Simulation summary

## Cu<sub>3</sub>Sn (Pmmn), D0a structure, axes b < c < a, in shear on (010) along [100], other stresses relaxed
PBEsol results
remark: not checked against measurements
engineering shear strain at the peak stress: 17.5 %

## Cu<sub>6</sub>Sn<sub>5</sub> (C2/c), η′-phase structure, axes b < c < a, β = 98°, in shear on (110) along [1-10], other stresses relaxed
RPBE results
remark: not checked against measurements; earlier instabilities weren't tested
engineering shear strain at the peak stress: 17.5 %